At the rev-vdW-DF2 level, MoF6 adsorbed on Si-terminated tetragonal MoSi2(112) precovered with 4.8 I per nm² (1.24 nm² cell) (remark: this method missed its lab check on clean surfaces; the surface itself rearranges; the layer rearranges into a higher form than its reference, and a lower one may exist; a ligand has nearly left the adsorbed molecule) shows an adsorption energy E_ads (negative = bound) of -1.03 eV and a change in adsorption energy relative to the clean surface (positive = weaker binding) of 1.44 eV.
At the rev-vdW-DF2 level, HI* on hfac-precovered Ru(0001) (1.3 hfac/nm²) (1.59 nm² cell, hfac: hexafluoroacetylacetonate) (remark: this method missed its lab check on clean surfaces) shows an adsorption energy E_ads (negative = bound) of -1.03 eV.
At the r2SCAN+rVV10//rev-vdW-DF2 level, Al(CH3)3 adsorbed on Rh(211) precovered with 1.7 acac per nm² (1.78 nm² cell, acac: acetylacetonate) (remark: the same calculation in rev-vdW-DF2 missed its lab check on clean surfaces; an adsorbed state may be short-lived; it may split as it lands; the slab's lower magnetic state isn't used) shows an adsorption energy E_ads (negative = bound) of -2.92 eV.
According to rev-vdW-DF2, AlH3(N(CH3)3) adsorbed on Al/Ir-terminated IrAl(110) precovered with 6.8 Cl per nm² (1.02 nm² cell) (remark: this method missed its lab check on clean surfaces; it may split as it lands) has an adsorption energy E_ads (negative = bound) of -3.24 eV and a change in adsorption energy relative to the clean surface (positive = weaker binding) of 0.42 eV.